Calculated properties

Ag1 B1 Hg2 S4 (space group Pmn2$_1$) by DFT-HSE06 → computed least direct gap 1.70 eV
Cu1 Ga1 Se4 Sn1 (space group I$\bar{4}$) by DFT-HSE06 → computed least direct gap 1.41 eV
Ba1 Mg2 O3 (space group P$\bar{3}$m1) by DFT-HSE06 → computed least direct gap 3.13 eV, computed band gap with spin-orbit coupling 2.79 eV
TlFeF6 (space group R-3) by DFT-HSE06 → computed least direct gap 4.42 eV, density 5.06 g/cm³, energy above competing phases 9 meV/atom
LiAgV2O4F4 (space group P2/c) by HSE06+D3 → computed least direct gap 3.48 eV, density 4.36 g/cm³, energy above competing phases -22 meV/atom
Ag1 Au1 Se4 (space group P2$_1$/m) by DFT-r2SCAN → computed least direct gap 0.80 eV
Lu2 Mg1 Se4 (space group Fd$\bar{3}$m) by DFT-HSE06 → computed least direct gap 2.29 eV, computed band gap with spin-orbit coupling 2.12 eV
stannite Cu$_2$HgSnSe$_4$ by DFT-HSE06 → computed least direct gap 0.32 eV, computed band gap with spin-orbit coupling 0.24 eV [experiment: band gap = 0.17 eV (stannite, 300 K, direct), band gap = 0.17 eV (tetragonal)]
Se4 Sn1 Zr1 (space group P$\bar{3}$m1) by DFT-HSE06 → computed least direct gap 1.66 eV, computed band gap with spin-orbit coupling 0.82 eV
Ba1 Pb3 Te4 (space group R$\bar{3}$m) by DFT-HSE06 → computed least direct gap 1.55 eV
Cu2SiTeS2 (space group Cmc21) by DFT-HSE06 → computed least direct gap 2.15 eV, computed band gap with spin-orbit coupling 1.71 eV
wurtz-stannite Ag$_2$CdGeS$_4$ by DFT-HSE06 → computed least direct gap 1.77 eV, computed band gap with spin-orbit coupling 1.77 eV, density 4.72 g/cm³, energy above competing phases -12 meV/atom [experiment: density = 4.8334 g/cm³ (orthorhombic, Pmn2_1, X-ray density); Ag2CdGeS4 (orthorhombic): band gap = 2.32 eV; Ag2CdGeS4 (orthorhombic, Pna2_1, Pna21): band gap = 2.32 eV]
AlOI (space group Pca21) by DFT-HSE06 → computed least direct gap 2.80 eV
Ga2 Pb1 Te4 (space group Cccm) by DFT-HSE06 → computed least direct gap 1.43 eV
brownmillerite Sr$_2$In$_2$O$_5$ by DFT-HSE06 → computed least direct gap 2.31 eV, computed band gap with spin-orbit coupling 2.31 eV
cadmium cyanamide (space group R$\bar{3}$m) by DFT-HSE06 → computed least direct gap 3.75 eV
Ba1 Cd1 Se4 Si1 (space group Ama2) by DFT-HSE06 → computed least direct gap 3.13 eV, density 4.69 g/cm³, energy above competing phases -13 meV/atom
Pb1 Sn3 Te4 (space group Pm$\bar{3}$m) by HSEsol → computed least direct gap 0.11 eV, density 7.03 g/cm³, energy above competing phases 6 meV/atom
Sb1 Sc1 Te3 (space group R3m) by DFT-HSE06 → computed least direct gap 1.01 eV, computed band gap with spin-orbit coupling 0.41 eV
lithium magnesium orthosilicate (space group Pc) by DFT-r2SCAN → computed least direct gap 5.94 eV
Bi7 O24 Pr1 Zr6 (space group P1) by DFT-HSE06 (remark: 4f levels left out) → computed least direct gap 4.12 eV, computed band gap with spin-orbit coupling 3.71 eV
Cu1 Gd3 O6 (space group Ia$\bar{3}$) by DFT-HSE06 → computed least direct gap 1.46 eV
Bi1 Br4 Li1 (space group P2/c) by DFT-HSE06 → computed least direct gap 3.75 eV
ordered ZnSe$_{0.75}$S$_{0.25}$ (space group I$\bar{4}$2m) by DFT-HSE06 → computed least direct gap 2.67 eV, computed band gap with spin-orbit coupling 2.55 eV
Hf1 O4 Sn1 (space group Cmmm) by DFT-HSE06 → computed least direct gap 4.17 eV
ordered CdSn$_{0.5}$Si$_{0.5}$As$_2$ (space group I$\bar{4}$) by DFT-HSE06 → computed least direct gap 0.92 eV
Cu2 Ge1 S2 Te1 (space group Cc) by DFT-r2SCAN → computed least direct gap 0.10 eV
Ag2GaAlO4 (space group P2/c) by DFT-HSE06 → computed least direct gap 2.45 eV, computed band gap with spin-orbit coupling 2.44 eV
MgO (space group F-43m) by DFT-HSE06 → computed least direct gap 5.30 eV [experiment: MgO (rocksalt, Fm-3m): band gap = 7.5 eV (approximate value)]
H-type lanthanum disilicate by DFT-HSE06 → computed least direct gap 6.86 eV
Pb3TiO5 (space group P21) by DFT-r2SCAN → computed least direct gap 3.25 eV
Ba2 F2 O2 (space group C2/m) by DFT-HSE06 → computed least direct gap 4.95 eV, computed band gap with spin-orbit coupling 4.95 eV, density 5.28 g/cm³, energy above competing phases 22 meV/atom